{"compound": "ordered Ca3Sn0.5Si0.5O", "space_group": "Fm-3m", "method": "M06-SX", "remark": "doubtful: it includes the strain energy of another functional's geometry", "enthalpy of mixing ΔH_mix from the Imma end members Ca3SiO and Ca3SnO [meV/atom]": 8.470}